Within r2SCAN, tetragonal FeCo3Al2 (space group P4/mmm, no. 123) is found to have a lowest E_f (antisite pair) of 0.32 eV.

Within r2SCAN, monoclinic RbAgHfTe3 (space group P21/m, no. 11) (remark: another defect is cheaper) is found to have a lowest E_f (antisite pair) of 1.50 eV.

orthorhombic Y2Te5 (space group Cmcm, no. 63) was studied in r2SCAN, where its lowest E_f (antisite pair) equals 1.56 eV.

Within r2SCAN, orthorhombic Sr5Sn2P6 (space group Pbam, no. 55) is found to have a lowest E_f (antisite pair) of 3.09 eV.

orthorhombic Er3Pd4Al4 (space group Immm, no. 71) was studied in r2SCAN, where its lowest E_f (antisite pair) equals 1.13 eV.

monoclinic Ca2RuSi2 (space group C2/m, no. 12) was studied in r2SCAN, where its lowest E_f (antisite pair) equals 2.36 eV.

Within r2SCAN, cubic Sc4NiCu (space group F-43m, no. 216) is found to have a lowest E_f (antisite pair) of 0.14 eV.

Within r2SCAN, trigonal Ni2Ga3 (space group P-3m1, no. 164) is found to have a lowest E_f (antisite pair) of 1.87 eV.